First-principles data

Calculations on Y3FeC4 (Immm) with r2SCAN yield a mass density of 5.57 g/cm³, a ΔE vs. competing phases of 120 meV atom⁻¹, an atomisation energy per atom of 6.23 eV atom⁻¹ and an electronic density of states at the Fermi level N(E_F) of 0.28 per eV per atom.
With r2SCAN+rVV10, we obtain for Ti2AuZnSb3 (P4/mbm) a mass density of 8.67 g/cm³, a ΔE vs. competing phases of 136 meV atom⁻¹, an atomisation energy per atom of 3.68 eV atom⁻¹ and an electronic density of states at the Fermi level N(E_F) of 0.32 per eV per atom.
Calculations on PtHf2S5 (Pm) with r2SCAN+rVV10 yield a mass density of 6.91 g/cm³, a ΔE vs. competing phases of 49 meV atom⁻¹, an atomisation energy per atom of 5.79 eV atom⁻¹ and an electronic density of states at the Fermi level N(E_F) of 0.10 per eV per atom.
Calculations on ScW2Re2C4 (P-3m1) with r2SCAN yield a mass density of 13.95 g/cm³, a ΔE vs. competing phases of 41 meV atom⁻¹, an atomisation energy per atom of 7.49 eV atom⁻¹ and an electronic density of states at the Fermi level N(E_F) of 0.26 per eV per atom.
With r2SCAN, we obtain for RuAl2Si (Cmcm) a mass density of 5.24 g/cm³, a ΔE vs. competing phases of 206 meV atom⁻¹, an atomisation energy per atom of 4.91 eV atom⁻¹ and an electronic density of states at the Fermi level N(E_F) of 0.26 per eV per atom.
Calculations on Zn2CrS4 (Cm) with r2SCAN+rVV10 yield a mass density of 3.93 g/cm³, a ΔE vs. competing phases of 67 meV atom⁻¹, an atomisation energy per atom of 3.66 eV atom⁻¹ and an electronic density of states at the Fermi level N(E_F) of 0.06 per eV per atom.
Calculations on Cs2AgSb (Cmcm) with r2SCAN yield a mass density of 4.84 g/cm³, a ΔE vs. competing phases of -22 meV atom⁻¹ and an atomisation energy per atom of 2.20 eV atom⁻¹.
With r2SCAN, we obtain for MnRu (Pm-3m) a mass density of 9.66 g/cm³, a ΔE vs. competing phases of -21 meV atom⁻¹, an atomisation energy per atom of 4.88 eV atom⁻¹ and an electronic density of states at the Fermi level N(E_F) of 0.49 per eV per atom.
With r2SCAN+U, we obtain for BeMo2O4 (Ima2) a mass density of 6.18 g/cm³ and a ΔE vs. competing phases of 115 meV atom⁻¹.
Calculations on Ga6Se (P-1) with r2SCAN yield a mass density of 5.55 g/cm³, a ΔE vs. competing phases of 60 meV atom⁻¹, an atomisation energy per atom of 2.93 eV atom⁻¹ and an electronic density of states at the Fermi level N(E_F) of 0.19 per eV per atom.
Calculations on FePtInO5 (P1) with r2SCAN+U yield a mass density of 8.26 g/cm³ and a ΔE vs. competing phases of 81 meV atom⁻¹.
With r2SCAN+rVV10, we obtain for CoInIrS4 (Imma) a mass density of 6.40 g/cm³, a ΔE vs. competing phases of 43 meV atom⁻¹, an atomisation energy per atom of 4.50 eV atom⁻¹ and an electronic density of states at the Fermi level N(E_F) of 0.05 per eV per atom.